| Compound | System | Theory | Remark | Stable charge state throughout the Si band gap [e] |
|---|---|---|---|---|
| (110) silicon with a SiO₂ overlayer | Si dangling bond (backed by three Si, a centre of the Pb family) near the interface, located in Si, interface 2 at a distance of 0.9 Å | r2SCAN meta-GGA | one site in one model; shallow levels aren't counted | 0.00 |